Calculated properties

Crystal; Symmetry; Case; Theory; Remark; Net magnetic moment [μB/atom]
trigonal LiSrCuF₆ (lithium strontium copper fluoride); No. 149; +1.5% uniaxial deformation along [11̄00]; r2SCAN meta-GGA; -; 0.22
tetragonal MgMnNi₄Au₂N₂; No. 139; -; WC; not the ground state; 0.35
tetragonal ZrCoNiSi₂ (zirconium cobalt nickel silicide); No. 119; +2% strain along the [001] axis, no transverse cell relaxation; AM05; -; 0.00
hexagonal TiVS₂Te₂; No. 187; -; HSE06 hybrid DFT; -; 0.17